{"compound": "Sn2SiF8", "space_group": "C2, No. 5", "method": "rev-vdW-DF2, at 0 K, by one route", "P_s [μC cm⁻²]": 28.0}
{"compound": "CsRb2I6Br", "space_group": "C2/m, No. 12", "method": "r²SCAN+rVV10", "low-frequency dielectric constant": 10.9}